DFT results

DFT (PBEsol) run on SiGe₂N₄ in P2₁/m, no. 11, +2% biaxial strain in the (010) plane (remark: doubtful) finished: hole mass (harmonic mean over directions) = 4.180 m_e
DFT (PBEsol) run on ScTi₃C₄ in Cmmm, no. 65, -3% biaxial strain in the (010) plane finished: volume = 9.9 Å³ per atom
DFT (PBEsol) run on Mo₃HfS₈ in P-6m2, no. 187 (remark: doubtful: it includes the strain energy of another functional's geometry) finished: formation energy = -1.03 eV per atom
DFT (PBE) run on Ge₂SiC in R3m, no. 160, at 4 GPa (remark: doubtful) finished: lattice constant c = 18.55 Å
optB86b-vdW run on GeInSb3S7 in P3m1, on the lattice of GeBiSb3S7 finished: hole mass (harmonic mean over directions) = 1.573 m_e
r2SCAN meta-GGA run on CdWMoO6, sheet finished: mean distance to the nearest neighbour = 1.902 Å, height between the outermost atoms = 7.861 Å, lattice constant a = 4.893 Å, mean distance from the W site to its 4 nearest neighbours = 1.900 Å
DFT (PBEsol) run on PbSi₅C₃Ge₃ in P3m1, no. 156 finished: density of states within about 0.4 eV of the Fermi level = 0.119 states/eV per atom
DFT (PBEsol) run on LiAlSe₂ in R3m, no. 160 (remark: doubtful) finished: mean electronic relative permittivity = 5.476
MACE-MPA-0 (machine-learned potential) run on VAl₂ in P6/mmm, no. 191 finished: volume = 14.6 Å³ per atom
DFT (PBE) run on nickeline (NiAs) in P6₃/mmc, no. 194, -1.6% biaxial strain in the (0001) plane finished: lattice constant a = 3.589 Å, lattice constant c = 5.125 Å, density = 7.762 g/cm³, mean distance to the nearest neighbour = 2.436 Å, shortest distance from Ni to its first shell of neighbours = 2.436 Å, longest distance from Ni to its first shell of neighbours = 2.563 Å; vs measured: unstrained NiAs (P63/mmc): density 7.78 g/cm³; unstrained NiAs (nickeline, P63/mmc): a = 3.602, c = 5.009 Å
MACE-MPA-0 (machine-learned potential) run on PbMoS₄ in Cmmm, no. 65 finished: formation energy = -0.18 eV per atom
HSE06@PBE run on WMoSeTe₃ in P3m1, no. 156, at 2 GPa finished: theoretical band gap = 0.90 eV
DFT-LDA run on RuCoNiSi₆ in I4mm, no. 107, at 4.5 GPa finished: density of states within about 0.2 eV of the Fermi level = 0.358 states/eV per atom
WC run on W3NbO8 in P2/m finished: density of states within about 0.4 eV of the Fermi level = 0.393 states/eV per atom
DFT (PBEsol) run on rhombohedral CsGeBr₃ in R3m, no. 160, +0.75% shear strain between [0001] and [11-20] finished: theoretical smallest direct gap = 0.481 eV
r2SCAN meta-GGA run on NaBiHf₂O₆ in R3, no. 146 finished: electron effective mass = 0.58 electron masses
r2SCAN meta-GGA run on Pb₂ZrTiO₆ in P4/mmm, no. 123 finished: volume = 13.3 Å³ per atom
r2SCAN+rVV10 run on L11 CoPt in R-3m, no. 166, spins ferromagnetic finished: magnetic moment = 1.11 μB per atom; vs measured: CoPt (tetragonal, P4/mmm): saturation moment per atom 1.18 μB
PBE+D3 run on GeS, sheet, +1.5% uniaxial strain along a shortest lattice vector finished: electron affinity = 3.31 eV
PET-OMat-S (machine-learned potential) run on MoHf₂C₃ in P6₃mc, no. 186 finished: volume = 14.7 Å³ per atom
DFT (PBEsol) run on Al2PAs in R3m, -1% biaxial strain in the (0001) plane finished: static dielectric constant = 10.9
MACE-MPA-0 (machine-learned potential) run on CuPt-ordered GaAlAs2 in R3m, -4.5% uniaxial strain along [0001] (remark: without LO-TO splitting) finished: highest zone-center phonon = 346 cm⁻¹
DFT (PBE) run on Ba₂ZrPbO₆ in P4/mmm, no. 123 finished: lowest optical phonon at the zone centre (negative if imaginary) = -67.06 cm⁻¹
DFT (PBEsol) run on LiTaO3 in R-3c finished: lowest optical phonon at the zone centre (negative if imaginary) = -163.3 cm⁻¹